Ag<sub>5</sub>Al<sub>3</sub>(100) surface in #12, 9.2 Å slab; TM; density of states N(E) averaged over approximately E<sub>F</sub> ± 0.2 eV: 0.332 states/eV per atom
BaIrNiSi<sub>2</sub>(100) surface in #119, 6.0 Å slab; r²SCAN+rVV10; density of states N(E) averaged over approximately E<sub>F</sub> ± 0.2 eV: 0.554 states/eV per atom
La<sub>2</sub>Pd<sub>2</sub>Cu(100) surface in #71, 6.8 Å slab; HSE06 hybrid DFT; density of states N(E) averaged over approximately E<sub>F</sub> ± 0.2 eV: 0.694 states/eV per atom
TaZn3 in P63/mmc, (0001) surface, 20.0 Å film; r2SCAN meta-GGA (remark: doubtful); density of states N(E) averaged over approximately E<sub>F</sub> ± 0.2 eV: 0.459 states/eV per atom
Ti<sub>2</sub>Co<sub>2</sub>Pd in #127; rev-vdW-DF2; density of states N(E) averaged over approximately E<sub>F</sub> ± 0.2 eV: 0.930 states/eV per atom
ZrNiSi<sub>2</sub> in #63; HSE06 hybrid DFT; density of states N(E) averaged over approximately E<sub>F</sub> ± 0.2 eV: 0.156 states/eV per atom
TiPd3 in I4/mmm, (100) surface, 3.9 Å film; r2SCAN meta-GGA; density of states N(E) averaged over approximately E<sub>F</sub> ± 0.2 eV: 1.018 states/eV per atom
Co<sub>2</sub>NiCu(11-20) surface in #156, 3.7 Å slab; HSE06 hybrid DFT; density of states N(E) averaged over approximately E<sub>F</sub> ± 0.2 eV: 0.157 states/eV per atom; largest single-site spin moment (m<sub>max</sub>): 2.251 μ_B
HfIrCuAl in F-43m, (110) surface, 6.6 Å film; DFT (PBEsol) (remark: doubtful); density of states N(E) averaged over approximately E<sub>F</sub> ± 0.2 eV: 0.577 states/eV per atom
LaTi2Rh2 in I4/mmm, (100) surface, 6.4 Å film; AM05; density of states N(E) averaged over approximately E<sub>F</sub> ± 0.2 eV: 1.423 states/eV per atom
VNi<sub>3</sub> in #194; DFT (PBEsol); density of states N(E) averaged over approximately E<sub>F</sub> ± 0.2 eV: 0.868 states/eV per atom; G<sub>H</sub>: 106.8 GPa; VRH Young's modulus: 279.3 GPa; c<sub>11</sub>: 422.1 GPa; c<sub>12</sub>: 169.3 GPa; c<sub>13</sub>: 139.4 GPa
Y<sub>2</sub>Cu<sub>2</sub>Ga in #65; SG4; density of states N(E) averaged over approximately E<sub>F</sub> ± 0.2 eV: 0.691 states/eV per atom